{"compound": "ZnMoTeO6", "space_group": "P2_12_12, No. 18", "method": "r2SCAN and r2SCAN+rVV10", "high-frequency relative permittivity": 4.62, "vibrational part of the static dielectric constant": 11.2, "n": 2.15, "Δn": 0.284, "optical reflectivity at photon energies below Eg": 0.133, "electronic contribution to the polarizability [Å³ per formula unit]": 15.1}
{"compound": "CaSbF5", "space_group": "Cc, No. 9", "method": "DFT-HSE06", "high-frequency relative permittivity": 2.27, "n": 1.51, "Δn": 0.056, "optical reflectivity at photon energies below Eg": 0.041, "electronic contribution to the polarizability [Å³ per formula unit]": 8.27}
{"compound": "orthorhombic Sb2O3", "space_group": "Pccn, No. 56", "method": "DFT-HSE06", "high-frequency relative permittivity": 4.57, "n": 2.14, "Δn": 0.182, "optical reflectivity at photon energies below Eg": 0.131, "electronic contribution to the polarizability [Å³ per formula unit]": 11.1, "experimental value": "refractive index 2.35 (valentinite, at 589 nm, anisotropic crystal), size of the birefringence 0.17 (valentinite, single crystal)"}
{"compound": "Sr(N3)2", "space_group": "Fddd, No. 70", "method": "DFT-r2SCAN", "high-frequency relative permittivity": 2.84, "vibrational part of the static dielectric constant": 3.30, "n": 1.68, "Δn": 0.362, "optical reflectivity at photon energies below Eg": 0.065, "electronic contribution to the polarizability [Å³ per formula unit]": 9.47}
{"compound": "BaSr2Si3O9", "space_group": "P-1, No. 2", "method": "DFT-r2SCAN", "high-frequency relative permittivity": 2.82, "vibrational part of the static dielectric constant": 7.13, "n": 1.68, "Δn": 0.024, "optical reflectivity at photon energies below Eg": 0.064, "electronic contribution to the polarizability [Å³ per formula unit]": 19.6}
{"compound": "barium zinc vanadium oxide Ba2ZnV2O8", "space_group": "P2_1/c, No. 14", "method": "DFT-HSE06", "high-frequency relative permittivity": 3.41, "n": 1.85, "Δn": 0.024, "optical reflectivity at photon energies below Eg": 0.089, "electronic contribution to the polarizability [Å³ per formula unit]": 21.1}
{"compound": "Mg2ZnSeS2", "space_group": "Cmc2_1, No. 36", "method": "DFT-r2SCAN", "high-frequency relative permittivity": 4.44, "vibrational part of the static dielectric constant": 2.78, "n": 2.11, "Δn": 0.041, "optical reflectivity at photon energies below Eg": 0.127, "electronic contribution to the polarizability [Å³ per formula unit]": 17.4}
{"compound": "Gd(IO3)3", "space_group": "P2_1/c, No. 14", "method": "r2SCAN and HSE06", "high-frequency relative permittivity": 3.49, "vibrational part of the static dielectric constant": 5.49, "n": 1.87, "Δn": 0.075, "optical reflectivity at photon energies below Eg": 0.092, "electronic contribution to the polarizability [Å³ per formula unit]": 22.1}